Computed values

Task: estimate the r2SCAN+rVV10 result for the (001) surface of CuBe2AlTe4 (I-42m).
Answer: surface energy γ 0.69 J/m^2

Q: What does r²SCAN give for the (331) surface plane of Ru₂Ag₂O₇ (Fd3̄m)?
A: The surface energy γ is 1.07 J/m^2.

Task: estimate the r²SCAN result for the (110) surface plane of half-Heusler SnNiZr (F4̄3m) (no spin).
Answer: surface energy γ 2.03 J/m^2

Task: estimate the r²SCAN result for the (112) surface plane of CrVO4-type AlPO₄.
Answer: surface energy γ 0.67 J/m^2

Q: What does r2SCAN+rVV10 give for the (211) surface plane of Cu₃PSe₄ (I4̄2m) (remark: may be polar)?
A: The surface energy γ is 0.51 J/m^2.

Q: What does r²SCAN give for the (110) surface plane of Ti₄Mg₃PbO₁₂ (Im3̄)?
A: The surface energy γ is 1.17 J/m^2.

Task: estimate the r²SCAN result for the (110) surface of CuGaBPO6 (Cc).
Answer: surface energy γ 0.64 J/m^2

Task: estimate the r²SCAN result for the (101̄7) surface plane of La₂PN (R3̄m).
Answer: surface energy γ 0.75 J/m^2